DFT results

| Formula | Symmetry | System | expt. | Method | Remark | Result |
|---|---|---|---|---|---|---|
| ReMoSe3Te | P3m1, #156 | at 6 GPa | - | rev-vdW-DF2 | - | density of states N(E) averaged over approximately EF ± 0.2 eV 0.558 states/eV per atom; spin polarization near the Fermi level 6.96 %; largest local magnetic moment (spin contribution) 0.223 μ_B |
| GaAlBi2 | P3m1 | +1% biaxial strain in the (0001) plane | - | GGA-PBEsol | doubtful | density of states N(E) averaged over approximately EF ± 0.2 eV 0.046 states/eV per atom |
| ordered TaNbCTe0.5S0.5 | Pmm2, #25 | +3% uniaxial strain along [010] | - | GGA-PBE | - | density of states N(E) averaged over approximately EF ± 0.2 eV 0.284 states/eV per atom; total energy per atom referenced to zero strain 10.62 meV per atom; uniaxial stress σ (positive in tension) 8.000 GPa |
| ordered Sn0.5Ge0.5Pb3 | P-42m, #111 | at 6 GPa | - | r²SCAN | - | density of states N(E) averaged over approximately EF ± 0.2 eV 0.151 states/eV per atom |
| Nb4HfN5 | I4/mmm, #139 | at 12 GPa | - | GGA-PBE | - | density of states N(E) averaged over approximately EF ± 0.2 eV 0.365 states/eV per atom |
| SnAuLi2 | F-43m, #216 | at 3 GPa | - | optB88-vdW | - | density of states N(E) averaged over approximately EF ± 0.2 eV 0.251 states/eV per atom; average Fermi velocity 10.61 10⁵ m/s |
| manganese bismuthide | P63/mmc, #194 | at 3 GPa | MnBi (NiAs type, P63/mmc) at ambient pressure: ordered moment = 3.95 μB (for Mn, neutron diffraction) | GGA-PBEsol | - | density of states N(E) averaged over approximately EF ± 0.2 eV 0.552 states/eV per atom; average Fermi velocity 5.200 10⁵ m/s; spin polarization near the Fermi level 0.00 %; largest local magnetic moment (spin contribution) 3.165 μ_B |
| barium bismuth oxide | Pm-3m, #221 | - | - | r²SCAN | - | density of states N(E) averaged over approximately EF ± 0.2 eV 0.159 states/eV per atom |
| NiIr5Ta2Ti2 | P4mm, #99 | - | - | LDA | - | density of states N(E) averaged over approximately EF ± 0.2 eV 0.898 states/eV per atom |
| MgCu2-type Al2Sr | Fd-3m, #227 | - | - | GGA-PBEsol | - | density of states N(E) averaged over approximately EF ± 0.2 eV 0.488 states/eV per atom |
| CuCoW | P3112, #151 | on the lattice of WCoAl | - | LDA | - | density of states N(E) averaged over approximately EF ± 0.2 eV 0.970 states/eV per atom |
| ordered W0.5Mo0.5 | Cmmm, #65 | - | - | LDA (VWN) | - | density of states N(E) averaged over approximately EF ± 0.2 eV 0.562 states/eV per atom; average Fermi velocity 7.614 10⁵ m/s |
| Co2CCl2 | P-3m1 | - | - | LDA | - | density of states N(E) averaged over approximately EF ± 0.2 eV 0.764 states/eV per atom; spin polarization near the Fermi level -47.78 %; largest local magnetic moment (spin contribution) 0.582 μ_B |
| CuHf2 | Fd-3m, #227 | - | - | LDA | - | density of states N(E) averaged over approximately EF ± 0.2 eV 0.826 states/eV per atom |
| MoGeSi | I4mm, #107 | - | - | PW91 | - | density of states N(E) averaged over approximately EF ± 0.2 eV 0.140 states/eV per atom |
| Ag3V | Pm-3m, #221 | - | - | LDA | - | density of states N(E) averaged over approximately EF ± 0.2 eV 0.772 states/eV per atom; average Fermi velocity 3.255 10⁵ m/s; spin polarization near the Fermi level 32.66 %; largest local magnetic moment (spin contribution) 2.623 μ_B |